Simulation summary

| Formula | Symmetry | Method | Remark | Mixing energy relative to LuPO$_{4}$ and LuSbO$_{4}$ in the P4/nbm structure [meV/atom] |
|---|---|---|---|---|
| Lu$_{2}$SbPO$_{8}$ | P$\bar{4}$2m, tetragonal | WC | doubtful: the cell and its end members may not have kept one structure | 50.83 |